Formula & Method & Remark & Result \\
\hline
bilayer Li2Pt(OH)6 & r2SCAN+rVV10 & - & ideal work of separation 0.772 J/m²; shear stiffness K_s 194.1 GPa/nm; interlayer distance between facing atomic planes 0.799 Å \\
interface of Ga0.875Al0.125As with Ga0.0625Al0.9375As, coherently strained to (001)-oriented GaAs0.8125Sb0.1875 & HSE06 + spin-orbit coupling & - & conduction band offset (Ga0.0625Al0.9375As relative to Ga0.875Al0.125As) 0.157 eV; valence band offset (Ga0.875Al0.125As relative to Ga0.0625Al0.9375As) 0.489 eV; calculated band gap of Ga0.875Al0.125As 1.231 eV; calculated band gap of Ga0.0625Al0.9375As 1.877 eV \\
I-42d ZnSiAs2(100) on P63/mmc CuAlO2(10-10) & r2SCAN+rVV10 & - & work of separation W_sep 0.78 J/m²; shortest film–substrate distance 2.11 Å; interface dipole 0.40 eV \\
P6322 SrTa4O11(11-20) covered by Pmmn Ag3Sn(100) & r2SCAN+rVV10 & - & shortest film–substrate distance 2.06 Å \\
Pm-3m ScF3(110) covered by P6322 Ni3N(0001) & r2SCAN+rVV10 & - & shortest film–substrate distance 1.94 Å; interface dipole -1.68 eV \\
4H-SiC covered by Y0.6In0.4O1.5 & r2SCAN with hybrid band edges & a learned potential made the glass & valence band offset (4H-SiC relative to Y0.6In0.4O1.5) 2.202 eV \\
Fm-3m Cu(100) covered by P4/nmm LaOF(001) & r2SCAN+rVV10 & an idealized interface; this method failed its lab check & frozen-ion inverse interfacial capacitance 0.0 m²/F; EOT adder in the frozen-ion approximation 0.0 Å \\
interface between BaSi6 and 4H-SiC(0001) & r2SCAN with HSE06 band edges & this method failed its lab check & Schottky barrier height for electrons 1.32 eV; Schottky barrier height for holes 1.81 eV \\